{"formula": "SiH3 adsorbed on Ru/Si-terminated CsCl-type RuSi(110) precovered with 3.1 PF3 per nm²", "case": "0.97 nm² of surface per periodic cell", "xc": "rev-vdW-DF2", "shortest Si–Ru bond length between adsorbate and surface [Å]": 2.42, "shortest H–Ru bond length between adsorbate and surface [Å]": 1.76, "length of the longest Si-H bond within the adsorbed species [Å]": 1.71}